First-principles data

GGA-PBEsol predicts that Ti/Rh(111) (single adatom, 1.5% biaxial compression) has an adatom–Rh bond length (shortest) at the lowest-barrier diffusion transition state of 2.20 Å, a perpendicular height at the transition state for the most favourable hop, referenced to the clean surface's highest atom of 1.76 Å, a net atomic charge from Bader analysis at the saddle of the easiest hop of 1.15 e and an absolute Hirshfeld spin moment of the adatom at the saddle point of the easiest hop of 0.00 Bohr magnetons.

RPBE//rev-vdW-DF2 predicts that HI* → H* + I* bond scission on Si-terminated TaSi<sub>2</sub> (10-12) pre-covered with 7.9 Si nm⁻² (A = 1.53 nm²) has an E<sub>TS</sub> − E(gas-phase reactant) of 0.24 eV and a coverage-induced shift of the transition-state energy from its clean-surface value, both relative to the gas phase of 0.11 eV.

r²SCAN ΔSCF on r²SCAN+rVV10 geometries predicts that an N atom (in C6H18N3Sn; bonded to 2 C and Sn; one of 3 alike) of the adsorbed product of the step O-H* + Sn(NMe2)4 → O-Sn(NMe2)3* + HNMe2 on Ge(100)-(2×1) with every dimer capped by one OH and one H, the OH groups aligned on one side of the row (surface coverage 0.78 nm⁻²) (remark: not checked against measurements; the product may have lower forms) has a N 1s core-level shift (CLS) referenced to N with 2 C and one Sn as bonded neighbors in the isolated Sn(NMe2)4 molecule of -0.32 eV, an initial-state contribution to the N 1s core-level shift relative to N bonded to 2 C and Sn in gas-phase Sn(NMe2)4 of 0.80 eV and a screening contribution to the N 1s binding-energy shift relative to N bonded to 2 C and Sn in tetrakis(dimethylamido)tin vapour of -1.12 eV.

PBEsol on r²SCAN+rVV10 geometries gives perovskite CaTiO3 with 1 In for Ti and 1 F for O in 8 formula units (lowest arrangement found, stress-free, space group P1, pseudocubic axes a ≤ b ≤ c) (remark: not checked against measurements) a site-averaged aa component of the In Born effective charge tensor of 4.08 e, an average In Born charge Z* parallel to b of 4.13 e, an avg. In Born effective charge (BEC, cc component) of 3.38 e, a site-averaged aa component of the O Born effective charge tensor of -2.92 e, an average O Born charge Z* parallel to b of -2.92 e and an avg. O Born effective charge (BEC, cc component) of -2.79 e.

HSE06 ΔSCF predicts that an O atom (bonded to 2 Si at 1.60 to 1.72 Å with an angle of 149°; 2.4 Å from the defect's centre; 0.2 Å into the Si from the interface) at interstitial H (charge -1; 0.1 Å into the amorphous Si4O5N2 from the interface) in a stack of Si4O5N2 on Si(001) (remark: atoms' shifts narrowly missed their lab check; one small model of the interface) has a ΔE<sub>B</sub>(O 1s) relative to the same atom in the defect-free system of -0.79 eV.

r²SCAN predicts that an interstitial B atom (B<sub>i</sub>) in CoSi<sub>2</sub> (space group #225) (B on the Co site with the host atom pushed off it, p(B<sub>2</sub>H<sub>6</sub>) = p(H<sub>2</sub>) = 1 bar, assuming no compound formation) (remark: not checked against measurements; the lowest interstitial has a host atom off its site, which may take a high barrier to reach; in the undisturbed crystal it would dissolve less, bind to vacancies much more strongly and perhaps move faster) has a log₁₀ solubility of B (B/host atomic ratio) at 100 °C of -3.4.

r²SCAN predicts that a complex of an In substitutional on Ga and the N self-interstitial (In<sub>Ga</sub>–N<sub>i</sub>) in wurtzite GaN (total magnetization (μB): 1 for q = +2, 2 for q = +1) (remark: the pair isn't bound at some charges; one charge would lose its carrier to a band; from an extrapolated curve; such barriers missed their lab check, and real ones can be far lower) has a nonradiative electron capture barrier in the Marcus approximation, charge state +2 before capture of 1.07 eV and a nonradiative hole capture barrier in the Marcus approximation, charge state +1 before capture of 0.20 eV.

r²SCAN with semicore states predicts that a Ga atom (bonded to 4 O at 1.81 to 1.89 Å) in amorphous In-Ga-Zn-O (In:Ga:Zn = 1:2:1) (pristine structure from quench run 7) (remark: such values missed their lab check; a learned potential made the glass) has a ⁷¹Ga quadrupolar coupling constant C_Q of 22.1 MHz.

rev-vdW-DF2 gives the reaction CH2CHCH* → CH2CH* + CH* on N/Ti-terminated TiN(100) (remark: not checked against measurements) a Δ<sub>r</sub>E for separately adsorbed species of 1.14 eV.

DD-PBE0 on HSE06 geometries predicts that a complex of a B substitutional on C and an interstitial F atom (B<sub>C</sub>–F<sub>i</sub>) in 4H-SiC (4H polytype, charge -1, spin 1/2, on the quasi-cubic site of C, about Cs symmetry, nucleus: Si with 3 C at 1.88 to 1.90 Å and 1 B at 1.91 Å, 1.91 Å from the atom with the most spin) (remark: this charge is never the stable one) has a spin density integrated over the atom's Voronoi cell of 0.056 electrons.

unimolecular rate theory on ωB97M(2)//PBE0-D3(BJ) predicts that gaseous RhH(PF3)4 (10 Pa in 100 Pa of N2) (remark: the same calculation in ωB97M-V missed its lab check on main-group rates) has an upper-limit log10 k<sub>tot</sub> (k<sub>tot</sub> in s⁻¹), single-step unimolecular dissociation, all channels, 100 °C of 0.4, an upper-limit log10 k<sub>tot</sub> (k<sub>tot</sub> in s⁻¹), single-step unimolecular dissociation, all channels, 200 °C of 4.5 and a temperature giving an upper bound of 0.01 s⁻¹ on the total first-order rate constant for one-step unimolecular decomposition of 60 °C.

r²SCAN+rVV10 predicts that the reaction O(surface) + 1/2 S2(g) → S(surface) + 1/2 O2(g) on initially bare α-quartz SiO2(0001), closed by siloxane bridges, after replacing 3.5 O per nm² by S (cell area 1.44 nm²) (remark: not checked against measurements) has an average ΔE of reaction over the coverage range from zero to the present coverage of 3.09 eV.

r²SCAN+rVV10//rev-vdW-DF2 gives *CH<sub>3</sub>CH<sub>2</sub>OH → *CH<sub>3</sub>CH<sub>2</sub>O + *H on C<sub>6</sub>H<sub>6</sub>*-precovered Mo(110), 1.7 C<sub>6</sub>H<sub>6</sub>* nm⁻² (A = 1.75 nm²) (remark: the same calculation in rev-vdW-DF2 missed its lab check on clean surfaces' barriers; the clean surface's cell may differ in width) a coverage-induced shift of the transition-state energy from its clean-surface value, both relative to the gas phase of 0.07 eV.

r²SCAN on HSE06 geometries gives a complex of a Cl substitutional on O and a Mg substitutional on Al (Cl<sub>O</sub>–Mg<sub>Al</sub>) in alpha-Al<sub>2</sub>O<sub>3</sub> (charge +1, spin 1/2, about C1 symmetry, nucleus: Al with 6 O at 1.82 to 2.03 Å, 1.86 Å from the atom with the most spin) (remark: this charge is never the stable one; the isotropic part lacks core polarization) a ²⁷Al isotropic hyperfine coupling constant of -23.1 MHz and a ²⁷Al anisotropic hyperfine constant b (A∥ = a + 2b) of 0.64 MHz.

HSE06 gives a complex of a Ca substitutional on Zr and a Cl substitutional on O (Ca<sub>Zr</sub>–Cl<sub>O</sub>) in monoclinic ZrO<sub>2</sub> (space group #14) (charge -2, spin 1/2, on the O site with 3 Zr at a mean 2.09 Å, about C1 symmetry, nucleus: Zr with 7 O at 2.06 to 2.29 Å, 5.56 Å from the atom with the most spin) (remark: hardly checked against measurements for such a metal; much of the isotropic part may be the PAW potential's error; the isotropic part is numerically unsure by about 3 MHz; the orbital term is left out, and may be large; the isotropic part lacks core polarization) a smallest-magnitude principal value of the ⁹¹Zr hyperfine tensor of -4.69 MHz, an intermediate-magnitude principal value of the ⁹¹Zr hyperfine tensor of -5.51 MHz and a largest-magnitude principal value of the ⁹¹Zr hyperfine tensor of -5.84 MHz.

r²SCAN on HSE06 geometries predicts that a complex of a Ca substitutional on Y and a N substitutional on O (Ca<sub>Y</sub>–N<sub>O</sub>) in cubic Y<sub>2</sub>O<sub>3</sub> (space group #206) (charge +1, spin 1/2, on the Y site with 6 O at a mean 2.28 Å, about C1 symmetry, nucleus: O with 1 N at 1.39 Å, 1 Ca at 2.32 Å and 2 Y at 2.44 to 2.52 Å, 1.39 Å from the atom with the most spin) has a nuclear quadrupole coupling constant of ¹⁷O of -11.4 MHz and a spin density integrated over the atom's Voronoi cell of 0.210 electrons.

LDA predicts that wurtzite ZnS with Mg on 16.7% of the cation sites (stress-free, one quasi-random Zn40Mg8S48 cell, single domain) (remark: not checked against measurements) has a piezoelectric modulus d<sub>33</sub> of 3.4 pm/V, a piezoelectric modulus d<sub>31</sub> of -1.9 pm/V, a piezoelectric modulus d<sub>15</sub> of -5.1 pm/V and a d<sub>33</sub>,f of a substrate-clamped film along the c axis of 2.01 pm/V.

ωB97M-V//ωB97X-D3(BJ) predicts that the gas-phase reaction Hf(MeCp)2(CH3)2 + Si(OH)(NH2)3 → Hf(OSi(NH2)3)(MeCp)2(CH3) + CH4 (second reactant: a molecular model of a silanol on nitride; surface modeled: silicon nitride) (remark: not checked against measurements) has a 298 K activation enthalpy for the singlet channel measured from the separated-reactant asymptote of 8.5 kJ/mol.

r²SCAN gives V in solid solution in TaN (space group #189) (chemical potentials bounded by the elemental phases or spontaneous vacancy formation, competing compounds not considered) (remark: not checked against measurements; may not be converged with the cell's size; this route is in doubt) a Ta-rich equilibrium activation enthalpy of interstitial diffusion, with its most stable site as the zero of energy of 8.67 eV and a N-rich equilibrium activation enthalpy of interstitial diffusion, with its most stable site as the zero of energy of 11.37 eV.

GGA-PBEsol gives the band of the C-H stretch of CH bonded to two C, Pt and Ru (4 modes per cell) at the reacting site after the step Pt(MeCp)Me3 → C9H15Pt* + H* (Pt(MeCp)Me3 dissociates at a C-H bond of the ring's methyl) on pristine Ru(0001) slab (simulation cell of 1.0 nm²) (remark: the product may have lower forms) a mean bond distance of the stretching bonds of 1.095 Å.

r²SCAN on r²SCAN+rVV10 geometries gives a Hf atom (bonded to 4 F, and to 3 O of the surface) of intact adsorbed HfF4 on hydroxylated anatase TiO2(001), with 4.7 terminal OH per nm² (coverage 0.78 per nm²) (remark: the real surface's full reconstruction is left out) a Bader charge on Hf in the ground state of 2.74 e, a Bader charge on core-ionised Hf, counting the hole's positive charge of 2.94 e and a number of electrons gained by the adsorbate on core-hole formation from Bader analysis, which overestimates the charge transfer of 0.54.

LAK on r²SCAN geometries gives an O atom (bonded to 3 In and 1 Ga; 3.97 Å from the defect) at an O vacancy holding two H (charge 0; as two H on metals; the missing O was bonded to 2 In and 2 Ga; nearest metals In at 1.9 Å, Ga at 2.1 Å, In at 2.1 Å, Ga at 2.9 Å and Ga at 3.4 Å) in amorphous indium gallium oxide with an atomic In:Ga ratio of 2:1 (remark: such values missed their lab check; a learned potential made the glass; includes a lasting rearrangement of the glass; the sign means little, as η is near 1) a C_Q(¹⁷O) of -1.46 MHz.

r²SCAN + T-matrix and Boltzmann transport gives an interstitial Ta atom (Ta<sub>i</sub>) in diamond cubic Si (space group #227) (q = +2, S = 3/2, without phonon–carrier scattering, n<sub>def</sub> = 1×10²⁰ cm⁻³) (remark: this method missed its lab check on dopants that give free carriers; leaves out scattering by the defect's spin or reorientation) an average phonon-defect scattering rate at 1 THz due to force-constant changes only of 0.017 ns⁻¹, an average phonon-defect scattering rate at 1.5 THz due to force-constant changes only of 0.10 ns⁻¹, an average phonon-defect scattering rate at 2 THz due to force-constant changes only of 0.40 ns⁻¹, an average phonon-defect scattering rate at 3 THz due to force-constant changes only of 5.6 ns⁻¹, an average phonon-defect scattering rate at 4 THz due to force-constant changes only of 81 ns⁻¹ and an average phonon-defect scattering rate at 6 THz due to force-constant changes only of 160 ns⁻¹.

r²SCAN gives a Zn atom (bonded to 4 O; 2.31 Å from the defect) at an O vacancy (charge 0; the missing O was bonded to 1 In, 1 Ga and 1 Zn; nearest metals In at 2.3 Å, Zn at 2.3 Å, Ga at 2.6 Å, Ga at 2.6 Å and Zn at 3.2 Å) in amorphous In-Ga-Zn-O (In:Ga:Zn = 1:4:1) (remark: such values missed their lab check; a learned potential made the glass; it may ionize in a larger cell; includes a lasting rearrangement of the glass; the sign means little, as η is near 1) a ⁶⁷Zn quadrupole coupling constant (C_Q) of 15.7 MHz and a quadrupolar asymmetry parameter η<sub>Q</sub> of 0.95.